Q: What does HSE06 give for the (10-10) surface of VMoSi (P-62m) (11.5 Å film)?
A: The density of states within about 0.2 eV of the Fermi level is 0.496 states/eV per atom.

Task: estimate the LDA result for monoclinic Ni₃Cu₇(010) (C2/m, monoclinic) (3.5-Å-thick slab).
Answer: density of states within about 0.2 eV of the Fermi level 1.062 states/eV per atom

Q: What does LDA give for tetragonal YbNi₂B₂C(100) (I4/mmm, tetragonal) (6.9-Å-thick slab)?
A: The density of states within about 0.2 eV of the Fermi level is 0.311 states/eV per atom.

Task: estimate the optPBE-vdW result for hexagonal Zr₆GaBi₂(10-10) (P-62m, hexagonal) (6.6-Å-thick slab).
Answer: density of states within about 0.2 eV of the Fermi level 1.304 states/eV per atom

Task: estimate the r²SCAN result for tetragonal Ta₈Au(001) (I4/mmm, tetragonal) (3.4-Å-thick slab).
Answer: density of states within about 0.2 eV of the Fermi level 1.221 states/eV per atom

Task: estimate the LDA result for hexagonal TiPdGe(11-20) (P6₃mc, hexagonal) (4.2-Å-thick slab).
Answer: density of states within about 0.2 eV of the Fermi level 0.876 states/eV per atom

Q: What does N12 give for orthorhombic BaCo₂Ga₅ (Immm, orthorhombic)?
A: The density of states within about 0.2 eV of the Fermi level is 0.564 states/eV per atom.

Q: What does PBEsol give for trigonal LaZn₂As₂ (P-3m1, trigonal)?
A: The density of states within about 0.2 eV of the Fermi level is 0.374 states/eV per atom, the shear modulus (Hill average) is 30.87 GPa, the Young's modulus (Hill average) is 81.63 GPa, the elastic constant C11 is 118.3 GPa, the elastic constant C12 is 44.09 GPa and the elastic constant C13 is 62.18 GPa.

Q: What does PBEsol give for a (001) film of Ti2Nb (about 13 Å thick, with Ta for the outermost Ti)?
A: The density of states within about 0.2 eV of the Fermi level is 1.335 states/eV per atom.

Q: What does TM give for hexagonal C40 TiSi₂(0001) (8.7-Å-thick slab)?
A: The density of states within about 0.2 eV of the Fermi level is 0.457 states/eV per atom.

Q: What does HSEsol give for the (110) surface of Ni5Ga4Al (P4/mmm) (4.1 Å film)?
A: The density of states within about 0.2 eV of the Fermi level is 0.499 states/eV per atom.

Task: estimate the HSE06 result for orthorhombic PdAu₄Al (Amm2, orthorhombic).
Answer: density of states within about 0.2 eV of the Fermi level 0.280 states/eV per atom